Simulation summary

r2SCAN+rVV10 gives one He atom in LaAlO₃ glass (at one cell's bottleneck, in a ring of 2 Al, 2 La and 4 O atoms, centred 1.79 Å from the nearest atom of the undisturbed glass, closest contact He to O 2.08 Å, at the transition state) (remark: a learned potential made the glass) a Bader effective charge of helium of -0.04 e, a max. glass-atom displacement of 0.33 angstrom and an E_strain (glass) of 0.26 eV.

r2SCAN meta-GGA gives the bound He–vacancy pair, with the vacancy on the Ni site, in Ni₂Al₃ [P3̄m1] (He with 8 Al and 5 Ni neighbors) a q_Bader(He) of -0.14 e and a QTAIM atomic basin volume of He of 5.4 Å3.